DFT results

Calculations on the reaction Al(N2H4)* + 3 F* → Al vacancy + AlF3(N2H4)(g) at a top Al atom (originally bonded to 3 F and 3 O) on fluorinated α-Al2O3(0001) with 10.2 F/nm² (restructured surface, 1.37 nm² supercell) with r2SCAN+rVV10 (remark: not checked against measurements; the surface has many rebuilt forms, and lower ones may exist) yield an E_des of the etch product of 5.60 eV.
With HSE06 (relaxed in HSE06), we obtain for O interstitial in low-density amorphous InGaZnO4 (5.53 g/cm³) (site whose relaxed q = 0 state is a peroxy group, bonds in Å: first O to Ga 1.87 and Zn 1.95, second O to Zn 1.96 and 2.19) (remark: a learned potential made the glass; not checked against measurements, and a related check on crystals missed; the RPA puts such levels lower in energy; one site in one model; includes a lasting rearrangement of the glass; the glass itself moved as HSE06 relaxed it) a transition level (−2/0) below E_c of 1.59 eV.
Calculations on a substitutional Pt impurity at the Ga site in zinc-blende GaP (q = -3) with r²SCAN yield an average net Bader charge of 4 phosphorus atoms at a distance of 2.3 Å from the defect centre of -0.55 e and an average net Bader charge of 11 gallium atoms at a distance of 3.8 Å from the defect centre of 0.77 e.
Calculations on Zr_i diffusion in cassiterite (SnO2) (path: the lowest for long-range travel along one line, charge +4) with HSE (remark: not checked against measurements) yield a diffusion barrier of 1.25 eV, a migration volume ΔV_m = ∂E_m/∂P of 1.9 Å^3, a rate of change of the diffusion barrier with equibiaxial tensile strain in the (001) plane of -145 meV/% and a dE_m/dε (uniaxial stress ∥ [100], tensile ε > 0) of -30 meV/%.